First-principles data

We ran hybrid DFT (HSE06) on CaHg2TiF6 (Fm-3m) and found that its calculated direct band gap is 2.20 eV.

In experiments on LiFeO2 (tetragonal, I41/amd), the ordered moment is 4.5 μB (for Fe, 77 K). When lithium iron(III) oxide (Fd-3m) is calculated with hybrid DFT (HSE06), the maximum on-site magnetic moment is 4.04 Bohr magnetons, the magnetisation μ0M is 1.61 T and the energy of the lowest non-ferromagnetic order relative to the ferromagnetic state is 22 meV per magnetic atom.

We ran r2SCAN, from the optical spectrum on BaRu2Ge2 (Fddd) and found that its plasma frequency of the conduction electrons is 1.73 eV.

When LuAgS2 (Pnma) is calculated with hybrid DFT (HSE06), the calculated direct band gap is 3.06 eV.